H_i near the SiO₂/Si₀.₇₅Ge₀.₂₅(001) interface, Si₀.₇₅Ge₀.₂₅ strained to Si, Si₀.₇₅Ge₀.₂₅, 3.9 Å from interface 2, bonding to Si: 2 at charge +1, 1 at charge -1 by TASK (remark: one site in one model; the same calculation in HSE06 missed its lab check) => E(+1/-1) − E_V, with E_V of Si₀.₇₅Ge₀.₂₅ 0.36 eV
Ge vacancy close to the interface of a Si₀.₇₅Ge₀.₂₅ epilayer pseudomorphically strained to Si(001), 0.7 Å deep in Si₀.₇₅Ge₀.₂₅, measured from interface 1, 4-fold coordinated by Si by TASK (remark: one site in one model; one charge is only metastable; a nearby site is lower; a lower state of another sort isn't counted; the same calculation in HSE06 missed its lab check) => E(+2/+1) − E_V, with E_V of Si₀.₇₅Ge₀.₂₅ -0.31 eV, E(+1/0) − E_V, with E_V of Si₀.₇₅Ge₀.₂₅ -0.30 eV
H interstitial near the interface between HfO₂/SiO₂ and Si₀.₇₅Ge₀.₂₅(001) strained to Si, 0.6 Å into the amorphous SiO2 from interface 4, the lower (001) face of Si0.75Ge0.25 against SiO2, bonded to 2 Si at charge +1, bonded to 1 Si at charge -1 by TASK (remark: one site in one model; one charge is only metastable; a lower state of another sort isn't counted; its depth differs with its charge; the same calculation in HSE06 missed its lab check) => E(+1/0) − E_V, with E_V of Si₀.₇₅Ge₀.₂₅ -0.47 eV